DFT results

formula  system  functional  remark  result
aqueous equilibrium HI ⇌ I⁻ + H⁺  -  ωB97M-V/SMD//B3LYP-D4 with 12 explicit outer waters  the method's mean absolute error on like measurements is 1.1 log units; a species often fell apart among outer waters  ionisation constant pKa at 25 °C -13.7; ΔrG° at 25 °C -78.4 kJ mol⁻¹
initially bare NiAl(110), after adsorbing 13.0 Cl per nm²  0.92 nm² cell  r²SCAN+rVV10  a rebuilt layer, which a real surface needn't reach  number of broken back bonds per cell 14
an isolated pair of neutral Mn and Kr atoms  lowest electronic state found, positive if the Kr end is positive  scalar-relativistic r²SCAN  -  dipole moment function μ(R) at R = 0.6 Å 2.70 D; dipole moment function μ(R) at R = 0.7 Å 1.85 D; dipole moment function μ(R) at R = 0.8 Å 0.63 D; dipole moment function μ(R) at R = 0.9 Å 0.17 D; dipole moment function μ(R) at R = 1 Å 0.57 D; dipole moment function μ(R) at R = 1.1 Å -0.38 D
a shorted capacitor of wurtzite Al0.75Y0.25N (0001) between N-ended NbN(111) electrodes  8 cation planes thick, ordered alloy with zigzag chains of the rarer cation, rock-salt NbN strained to fit the film, abrupt single-domain model  LDA on r²SCAN+rVV10 geometries  the same calculation in HSE06 missed its lab check; the electrode is strained by up to 7.4%; an electrode reconstructed  electron barrier height for polarization directed away from the interface 1.94 eV; electron barrier height for polarization directed toward the interface 1.66 eV; hole SBH at the interface on the tail side of the polarization vector 0.89 eV; hole barrier Φh at the interface with positive bound polarization charge 1.17 eV
TiN(100) (clean surface)  reaction [C6H3N3]H* + RuO4 → [C6H3N3]ORuO2(OH)* at a full inhibitor layer of benzotriazole (bound by benzotriazole → C6H4N3* + ½ H2; 5.0 per nm²), 1.78 nm² periodic slab, gas held at 10 Pa  transition-state theory on rev-vdW-DF2//r²SCAN+rVV10  not checked against measurements; from a constrained structure, not a true saddle; the adsorbed precursor is ionized, so this holds only at about one per cell; the true top may be higher; with estimated vibrations  activation energy of the reaction from the adsorbed state, from the local Arrhenius slope at 250 °C 0.65 eV; log10 of the surface reaction rate constant relative to the adsorbed state, k in s⁻¹, T = 250 °C 4.5
La–Ga co-doped polar o-phase ZrO₂ (Pca2_1) with La on 3.12% and Ga on 3.12% of cation sites, compensated by vacancies on 1.56% of O sites  no applied stress, one SQS realization with cell contents Zr₃₀LaGaO₆₃  PBEsol  not checked against measurements  VRH bulk modulus 186 GPa; shear modulus (Voigt–Reuss–Hill average) 95 GPa
zinc blende ZnO co-doped with 8.33% Li and 8.33% In on the cation sites  no applied stress, one SQS realization with cell contents Zn₄₀Li₄In₄O₄₈  r²SCAN+rVV10  -  cell volume normalized per cation site 23.73 Å^3
gas-phase reaction SnCl3(NiPr2) → SnCl3 + NiPr2  -  a collision-limit estimate on ωB97M(2)//PBE0-D3(BJ)  not checked against measurements  common logarithm of an upper bound on the high-pressure-limit rate constant in s⁻¹ at 200 °C -8.5; common logarithm of an upper bound on the high-pressure-limit rate constant in s⁻¹ at 300 °C -3.5; common logarithm of an upper bound on the high-pressure-limit rate constant in s⁻¹ at 400 °C 0.0
a-InGaZnO₄  O atom (bonded to 2 Ga and 1 Zn; 2.60 Å from the defect) at an O vacancy holding one H (charge -1; as H on metal; the missing O was bonded to 1 In, 2 Ga and 1 Zn; nearest metals Ga at 1.8 Å, Ga at 2.1 Å, In at 2.3 Å, Zn at 2.4 Å and In at 3.7 Å)  r2SCAN  such values missed their lab check; a learned potential made the glass; metals trap two of the electrons, and in HSE06 such forms are almost never as stable as charge +1  nuclear quadrupole coupling constant C_Q of ¹⁷O 5.67 MHz; electric field gradient asymmetry parameter 0.61
clean anatase-TiO₂(101) slab  surface O atom (bonded to 2 Ti, and to Hf of the adsorbate; level with the adsorbate-free surface's top heavy atom; one of 2 alike) beside the adsorbed product of the step HfCl4 → HfCl3* + Cl*, adsorption density 0.86 nm⁻²  r²SCAN ΔSCF on r²SCAN+rVV10 geometries  its lab check passed, but had no case like this; the product may have lower forms  EB(O 1s) (adsorbate-free surface E_vac = 0, calibrated to one experimental line) 535.80 eV; oxygen 1s core-electron binding energy shift (ΔCEBE) from the same level in the substrate 0.21 eV; O 1s XPS shift due to initial-state effects, measured from the substrate's own peak -0.04 eV; final-state term of ΔEB(O 1s) relative to the substrate peak 0.25 eV
zinc-blende GeSi  substitutional Ru on the Si site, ordered alloy, ground-state structure in each charge state  r2SCAN  the same atoms are lower as another defect; not checked against measurements  relaxation volume of the defect with charge 0 -0.7 Å^3; slope of the defect formation energy versus biaxial strain in the (001) plane (tensile positive) for charge state 0 5 meV/%; strain derivative of the defect formation energy under uniaxial tension along [110], charge state 0 2 meV/%
the gas-phase dissociative electron attachment e⁻ + VO(OiPr)3 → VO(OiPr)2⁻ + OiPr  -  PBE0-D3(BJ)//ωB97X-D3(BJ)  not checked against measurements  minimum energy thermochemically required for the reaction at 0 K 2.34 eV
interstitial H near the interface of amorphous Al2O3 on amorphous InGaZnO4  4.7 Å into the amorphous InGaZnO4 from interface 1, bonded to 1 O at charge +1, bonded to 1 In + 1 Zn at charge -1, Fermi level at the VBM of amorphous InGaZnO4, against H2 molecules  r2SCAN  one site in one model; its depth differs with its charge; not checked against measurements  E_form(q = -1) 2.46 eV
β-Si3N4(0001) with 6.0 Si-H and 6.0 NH per nm²  band of the antisymmetric Si-N stretch of NH bonded to two Si (mixed with the bend of SiH bonded to three N; bend of NH bonded to two Si; 9 modes per cell), simulation cell of 1.5 nm²  rev-vdW-DF2  such values missed their lab check in r2SCAN+rVV10  intensity-weighted average harmonic wavenumber 905 cm-1
gaseous RuBr3  name: ruthenium tribromide  B2GP-PLYP-D3(BJ)//ωB97X-D3(BJ)  not checked against measurements; a ground state's spin is unsure  adiabatic IE 8.83 eV
aqueous [Ru(HO2)2(OH)2(H2O)2]  octahedral, triplet, ligand bound by 2 O, protonated at O ×2; ligand, in any protonation state: peroxide  ωB97M-V/SMD//B3LYP-D4 with 12 explicit outer waters  -  total IAO charge on the outer water molecules 0.14 e